First-principles data

Q: What does r2SCAN+rVV10 give for a surface N atom (bonded to 2 H and Al, and to Ga of the adsorbate; donating 2 H bonds to N; 0.1 Å above the adsorbate-free surface's top heavy atom) beside intact adsorbed GaMe3 on AlN(10-10) with one NH<sub>2</sub> on each surface Al atom and one H on each surface N atom (adsorbate coverage of 1.08 per nm²)?
A: The bonded N–H distance is 1.02 Å, the bonded N–Al distance is 1.89 Å, the d(N–Ga_ads) is 2.14 Å and the shortest donated H-bond distance d(H···N) is 2.33 Å.